Ba3Ga8In3 (space group Immm) by r²SCAN -> ratio of absorption cross-section to particle volume for a small sphere suspended in water at wavelengths of 400 to 700 nm 13 μm²/μm³, ratio of absorption cross-section to particle volume for a small sphere suspended in water at wavelengths of 700 to 1350 nm 4.3 μm²/μm³
CaGeNiSi (space group Cmcm) by r²SCAN -> ratio of absorption cross-section to particle volume for a small sphere suspended in water at wavelengths of 400 to 700 nm 19 μm²/μm³, ratio of absorption cross-section to particle volume for a small sphere suspended in water at wavelengths of 700 to 1350 nm 9.3 μm²/μm³